Computed values

We ran DFT-r2SCAN on Sc2Hf3N4 (space group P-3m1) and found that its mean atomic volume is 12.8 A^3/atom.
When Pd3Ca2 (space group Immm, orthorhombic) is calculated with HSE12s, the theoretical band gap is 0.00 eV.
We ran PBEsol+DMFT on cubic perovskite MoBaO3 (-1% uniaxial strain along [111]) and found that its largest long-lived d-shell local moment in the paramagnetic state is 0.562 μ_B, its largest instantaneous d-shell magnetic moment is 1.797 μ_B and its ratio of the quasiparticle effective mass to the band mass is 1.574.
When CdSiPBi (space group I212121, orthorhombic) (-1.2% uniaxial strain along [010]) is calculated with PET-OMat-S (machine-learned potential) (remark: without LO-TO splitting), the highest-frequency Γ mode without LO–TO splitting is 393 1/cm.
We ran MACE-MPA-0 (machine-learned potential) on Ge3Si (space group R3m) (+2% biaxial strain in the (0001) plane) and found that its elastic strain energy is 8.932 meV atom⁻¹ and its avg. in-plane stress (+ = tension) is 3.055 GPa.
When CdZn3SSeTe2 (space group Cm, monoclinic) is calculated with revPBE0, the Voigt–Reuss–Hill shear modulus is 23.30 GPa, the Hill Young's modulus EH is 60.62 GPa, the ω_max(Γ) of the simulation cell is 269.8 1/cm, the ΔE_mix vs. I-42m Cd4SSeTe2 and I-42m Zn4SSeTe2 is 6.294 meV atom⁻¹, the Poisson's ratio νH in the Hill approximation is 0.301 and the vL (polycrystal) is 3.970 km s⁻¹.
When titanium arsenide (space group P63/mmc, hexagonal) (+1.5% uniaxial strain along [11-20]) is calculated with DFT-HSE06, the mean density of states in a window of roughly ±0.2 eV centred on EF is 0.317 states/eV per atom, the elastic strain energy is 1.393 meV atom⁻¹ and the applied uniaxial stress (σ > 0 for tension) is 2.026 GPa.
When ZnSnO3 (space group Amm2) is calculated with PBE0+SOC, the lowest zone-center optical phonon frequency (negative if imaginary) is 48.79 1/cm.
When Ge4Sn3C (space group Pm, monoclinic) is calculated with HSE12s, the theoretical band gap is 0.00 eV.
We ran DFT-PBEsol on Lu2TeH4 (space group R-3m) (remark: without LO-TO splitting) and found that its highest-frequency Γ mode without LO–TO splitting is 1204 1/cm.
We ran DFT-PBEsol on lutetium(III) selenide (space group C2/m, monoclinic) and found that its B0 is 47 GPa.
We ran TPSS on Pb2CsFrF6 (space group Fm-3m, cubic) (-0.8% biaxial strain in the (111) plane) and found that its theoretical lowest direct band-gap energy E_dir is 2.944 eV.
When stannite CdCu2SiTe4 is calculated with SevenNet-l3i5+D3(BJ) (machine-learned potential) (remark: without LO-TO splitting), the highest-frequency Γ mode without LO–TO splitting is 355 1/cm.
When InCuPd4 (space group P3m1, trigonal) is calculated with DFT-PBEsol (remark: doubtful), the net spin moment is 0.05 μB/atom.
When Bi2Pt2LaBa (space group P-3m1, trigonal) is calculated with optPBE-vdW, the mean density of states in a window of roughly ±0.2 eV centred on EF is 0.521 states/eV per atom.
When Sr2CdBiSb (space group Cmc21) is calculated with DFT-r2SCAN, the E_form is -0.96 eV atom⁻¹.
We ran DFT-r2SCAN on GaAg3P2O8 (space group C2/m, monoclinic) (on the lattice of Na3GaP2O8) and found that its lowest zone-center optical phonon frequency (negative if imaginary) is 20.64 1/cm, its orientationally averaged electronic relative permittivity εr,∞ is 3.702 and its directionally averaged long-wavelength refractive index is 1.924.
When brownmillerite Sr2In2O5 (space group Ima2) (+2.4% biaxial strain in the (100) plane) is calculated with DFT-r2SCAN, the maximum first-shell bond length around indium is 2.233 Å and the strain perpendicular to the (100) plane is -2.361 %.
When Sc4CdC2S (space group P-6m2, hexagonal) is calculated with PET-OMat-S (machine-learned potential), the elastic stiffness c44 is 25.42 GPa, the Poisson's ratio νH in the Hill approximation is 0.260, the vL (polycrystal) is 5.714 km s⁻¹, the speed of sound (shear waves, polycrystal) is 3.253 km s⁻¹ and the θD from the mean sound velocity is 417.3 K.
We ran PET-OMAD-S (machine-learned potential) on Al2Ru (space group I4/mmm, tetragonal) (remark: without LO-TO splitting) and found that its highest-frequency Γ mode without LO–TO splitting is 430 1/cm.
When Zn2AuHf (space group F-43m, cubic) (on the lattice of HfPdZn2) is calculated with DFT-PBEsol, the mean density of states in a window of roughly ±0.2 eV centred on EF is 0.316 states/eV per atom, the mean carrier speed at the Fermi energy is 7.192 10⁵ m/s, the unscreened plasma energy averaged over polarisation directions is 5.574 eV and the mean ρ0 × λ over crystal directions is 12.58 10⁻¹⁶ Ω m².
We ran DFT (LDA) on AlAgCl3Br (space group P1, triclinic) and found that its me* is 0.36 m0.
We ran DFT-PBEsol on GaIr2Sc (space group Fm-3m, cubic) (-2% biaxial strain in the (110) plane) and found that its lowest zone-center optical phonon frequency (negative if imaginary) is 155.3 1/cm.
We ran DFT-r2SCAN on AlLaSeS (space group Pm, monoclinic) and found that its E_form is -1.59 eV atom⁻¹.